Simulation summary

TS for the homogeneous vapor-phase exchange of ligands that converts WH(O)F<sub>3</sub> and AlH<sub>3</sub> into WH<sub>2</sub>(O)F<sub>2</sub> and AlH<sub>2</sub>F, singlet pathway by ωB97X-V -> W-F distance (breaking bond) 1.90 Å, W-F Mayer bond order (breaking bond) 0.92, Al-H distance (breaking bond) 2.73 Å, Al-H Mayer bond order (breaking bond) 0.03, W-H distance (forming bond) 1.71 Å, W-H Mayer bond order (forming bond) 0.92
activated complex of the insertion WF<sub>6</sub>(g) + SiHCl(g) → W(SiHClF)F<sub>5</sub>(g), singlet pathway by ωB97X-D3(BJ) -> W-F distance (breaking bond) 1.91 Å, W-F Mayer bond order (breaking bond) 0.81, W-Si distance (forming bond) 3.30 Å, W-Si Mayer bond order (forming bond) 0.17, Si-F distance (forming bond) 2.25 Å, Si-F Mayer bond order (forming bond) 0.19
activated complex in the gas-phase protolytic reaction between WO(NH<sub>2</sub>)<sub>2</sub>F<sub>2</sub> and NH<sub>3</sub> that yields WO(NH<sub>2</sub>)<sub>3</sub>F and HF, singlet pathway by ωB97X-D3(BJ) -> W-F distance (breaking bond) 2.80 Å, W-F Mayer bond order (breaking bond) 0.16, H-N distance (breaking bond) 1.53 Å, H-N Mayer bond order (breaking bond) 0.24, W-N distance (forming bond) 2.07 Å, W-N Mayer bond order (forming bond) 0.84
the reactant complex of the gas-phase protolysis WOF4 + H2O2 → WO(OOH)F3 + HF, singlet by ωB97X-D3(BJ) -> W-F distance (bond that the reaction breaks) 1.89 Å, W-F Mayer bond order (bond that the reaction breaks) 0.90, H-O distance (bond that the reaction breaks) 0.98 Å, H-O Mayer bond order (bond that the reaction breaks) 0.95, W-O distance (bond that the reaction forms) 2.42 Å, W-O Mayer bond order (bond that the reaction forms) 0.26